{"formula": "BaSr3Pd", "sg": "I4mm, #107", "xc": "PET-OMAD-S (machine-learned potential)", "Hill shear modulus [GPa]": 9.82, "VRH Young's modulus [GPa]": 23.93, "elastic constant C11 [GPa]": 35.72, "elastic constant C12 [GPa]": 9.40, "elastic constant C13 [GPa]": 5.53, "elastic constant C33 [GPa]": 20.67}
{"formula": "ordered In0.4Ga0.6P0.4Sb0.6", "sg": "Cm, #8", "case": "cadmium atom occupying an indium lattice site (next to 2 P and 2 Sb), 1 in 6", "xc": "PET-MAD-S 1.6 (machine-learned potential)", "substitution energy [eV]": 0.29}
{"formula": "La2PtSi2", "sg": "C2/m, #12", "case": "(0 1 0) facet, 8.6 Å film", "xc": "HSE06", "density of electronic states g(E) within roughly 0.2 eV on either side of the Fermi level [states/eV per atom]": 0.495}
{"formula": "HfTi2V2N5", "sg": "I4/mmm", "case": "(001) surface, 10.6 Å film", "xc": "HSE06", "density of electronic states g(E) within roughly 0.2 eV on either side of the Fermi level [states/eV per atom]": 0.489}
{"formula": "ordered CsRbTe0.5S0.5Se2", "sg": "Cm, #8", "xc": "HSE06", "average distance d_avg from Rb to the 7 nearest atoms [Å]": 3.693, "average distance d_avg from Cs to the 7 nearest atoms [Å]": 3.662}
{"formula": "NaScS2", "sg": "R-3m, #166", "case": "selenium atom occupying a sulfur lattice site, 1 in 14", "xc": "r2SCAN", "theoretical widest band gap in the vicinity of the Fermi level [eV]": 2.019, "theoretical gap between the highest occupied and lowest unoccupied levels [eV]": 2.019}
{"formula": "Ag3Cu", "sg": "P4/nmm, #129", "case": "(1 0 0) facet, 7.1 Å film", "xc": "HSE06", "remark": "doubtful: it includes the strain energy of another functional's geometry", "surface energy [J/m²]": 0.96}
{"formula": "Y5Zn", "sg": "P4/mmm, #123", "case": "(1 1 0) facet, 7.5 Å film", "xc": "r2SCAN", "remark": "doubtful: it includes the strain energy of another functional's geometry", "surface energy [J/m²]": 1.03}